Simulation summary

Si–N bond scission by NH4⁺/HF2⁻ in water for the Si(NH2)2(OH)-N(SiH3)2 cluster model of silicon nitride (3 additional explicit water molecules, 1 M preassociated etchant, associative pathway) was studied in PBE0-D3(BJ)/SMD//B3LYP-D4 (remark: this method missed its lab check), where its Gibbs energy of the third reaction intermediate (adduct) minus the summed Gibbs energies of the individual reactants at 25 °C equals -54.3 kJ/mol, its ΔG‡ of TS4 (H transfer) measured from the separated reactants at 25 °C equals -2.1 kJ/mol, its ΔG(INT4) vs. separated reactants (adduct, 25 °C) equals -5.7 kJ/mol, its Gibbs energy of the hydrogen-transfer transition state TS5 referenced to infinitely separated reactants at 25 °C equals 17.0 kJ/mol, its ΔG for forming the fifth intermediate, an adduct, from the separate reactants at 25 °C equals 4.7 kJ/mol and its free energy of the sixth transition state (Si-N bond breaking) relative to the isolated reactants at 25 °C equals 19.4 kJ/mol.

nucleophilic cleavage of the Si–O bond of SiF3–OTi(OH)3, a molecular model of titanium silicate, by the F⁻ ion in water (extra explicit waters: 3, etchant: 1 M, mechanism: associative) was studied in r²SCAN-D4/SMD//B3LYP-D4 (remark: this method missed its lab check; includes the metal's uptake of water; the metal may hold too few waters; forms with a further bridge, which can be much lower, were left out), where its Gibbs energy of the third reaction intermediate (adduct) minus the summed Gibbs energies of the individual reactants at 25 °C equals -21.6 kJ/mol, its relative Gibbs energy of TS4 (Si-O bond breaking, 25 °C, separated reactants set to zero) equals 21.3 kJ/mol and its G_rel of the product complex (25 °C, reference: infinitely separated reactants) equals -12.3 kJ/mol.

Within ωB97M-V/SMD//B3LYP-D4, the silicon nitride wet-etch step in which aqueous F⁻ with NH4⁺ breaks the Si-N bond of the model cluster Si(NH2)2(OH)-N(SiH3)2 (3 additional explicit water molecules, 1 M preassociated etchant, associative pathway) (remark: this method missed its lab check) is found to have a Gibbs energy of the third reaction intermediate (adduct) minus the summed Gibbs energies of the individual reactants at 25 °C of -29.9 kJ/mol, a Gibbs free energy of the fourth transition state (2 H transfers) relative to the separated reactants at 25 °C of 44.6 kJ/mol, a ΔG(INT4) vs. separated reactants (adduct, 25 °C) of 31.5 kJ/mol, a Gibbs free energy at 25 °C of the fifth transition structure (breaking Si–N bond) referenced to the infinitely separated reactants of 32.9 kJ/mol and a G_rel of the product complex (25 °C, reference: infinitely separated reactants) of -38.1 kJ/mol.

the breaking of the Si-N bond in a cluster model of SiCN, SiF3-N(CH3)SiH3, on reaction with H3PO4 in the aqueous phase (extra explicit waters: 3, etchant: 1 M, mechanism: associative) was studied in ωB97M-V/SMD//B3LYP-D4 (remark: this method missed its lab check), where its Gibbs energy of the third reaction intermediate (adduct) minus the summed Gibbs energies of the individual reactants at 25 °C equals -36.8 kJ/mol and its G_rel of the product complex (25 °C, reference: infinitely separated reactants) equals -60.5 kJ/mol.

Within r²SCAN-D4/SMD//B3LYP-D4, Al–P oxidation by H2O2(aq) in AlP modeled as the AlCl2(H2O)-PH2 cluster (explicit solvation by 3 extra waters, 1 molar etchant, oxidation in more than one elementary step) (remark: this method missed its lab check; includes the metal's uptake of water; the metal may hold too few waters) is found to have a relative Gibbs energy of IM3 (bond unbroken, new non-aqua ligand on the metal center, separated reactants = 0, 25 °C) of -61.2 kJ/mol, a Gibbs energy of the fourth transition state relative to the separated reactants (P-O forms, Al-P breaks, O-O breaks and 2 H transfers, 25 °C) of -33.7 kJ/mol and a G_rel of the product complex (25 °C, reference: infinitely separated reactants) of -447.7 kJ/mol.

the cleavage of the Si–N bond of the silicon nitride cluster model SiF3-N(SiH3)2 by HF in aqueous solution (extra explicit waters: 2, etchant: 1 M, mechanism: associative) was studied in r²SCAN-D4/SMD//B3LYP-D4 (remark: this method missed its lab check), where its Gibbs energy of the third reaction intermediate (adduct) minus the summed Gibbs energies of the individual reactants at 25 °C equals -27.7 kJ/mol and its G_rel of the product complex (25 °C, reference: infinitely separated reactants) equals -35.2 kJ/mol.

the aqueous cleavage of the Ta-O bond of TaO(OH)2-OTaO(OH)2 (a cluster model of Ta2O5) by oxalic acid (3 further explicit waters, etchant at 1 mol/L, a path on which the metal first binds the new group) was studied in LC-ωPBE-D3(BJ)/SMD//B3LYP-D4 (remark: this method missed its lab check; includes the metal's uptake of water; the metal may hold too few waters; forms with a further bridge, which can be much lower, were left out), where its relative Gibbs energy of IM3 (bond unbroken, new non-aqua ligand on the metal center, separated reactants = 0, 25 °C) equals -130.3 kJ/mol, its relative Gibbs energy of TS4 (Ta-O bond breaking, 25 °C, separated reactants set to zero) equals -90.5 kJ/mol and its G_rel of the product complex (25 °C, reference: infinitely separated reactants) equals -122.2 kJ/mol.

Within r²SCAN-D4/SMD//B3LYP-D4, water-induced Si–O bond scission in aqueous Si(OSiH3)F2-OSiH3 (a molecular model of SiO2) (4 additional explicit water molecules, pure water, associative mechanism) (remark: this method missed its lab check) is found to have a Gibbs energy of the third reaction intermediate (adduct) minus the summed Gibbs energies of the individual reactants at 25 °C of 38.9 kJ/mol, a relative Gibbs energy of TS4 (Si-O bond breaking, 25 °C, separated reactants set to zero) of 41.5 kJ/mol and a G_rel of the product complex (25 °C, reference: infinitely separated reactants) of 24.7 kJ/mol.

Within r²SCAN-D4/SMD//B3LYP-D4, the water-induced splitting of the Si–N linkage of SiF3-N(SiH3)2 (a molecular model of silicon nitride) in aqueous media (2 additional explicit water molecules, pure water, associative mechanism) (remark: this method missed its lab check) is found to have a Gibbs energy of the third reaction intermediate (adduct) minus the summed Gibbs energies of the individual reactants at 25 °C of 4.8 kJ/mol, a Gibbs free energy of the fourth transition state (2 H transfers) relative to the separated reactants at 25 °C of 23.7 kJ/mol, a ΔG(INT4) vs. separated reactants (adduct, 25 °C) of 2.5 kJ/mol, a Gibbs free energy at 25 °C of the fifth transition structure (breaking Si–N bond) referenced to the infinitely separated reactants of 4.6 kJ/mol and a G_rel of the product complex (25 °C, reference: infinitely separated reactants) of -25.3 kJ/mol.

hydrolysis of the Si-N bond of SiF2-NH in ring SiF2NH(SiH2NH)3, a cluster model of silicon nitride, in water (3 additional explicit water molecules, pure water, associative mechanism) was studied in ωB97M-V/C-PCM//B3LYP-D4 (remark: this method missed its lab check), where its Gibbs energy of the third reaction intermediate (adduct) minus the summed Gibbs energies of the individual reactants at 25 °C equals 10.6 kJ/mol, its relative Gibbs energy of TS4 (Si-N bond breaking, 25 °C, separated reactants set to zero) equals 21.6 kJ/mol and its G_rel of the product complex (25 °C, reference: infinitely separated reactants) equals -12.1 kJ/mol.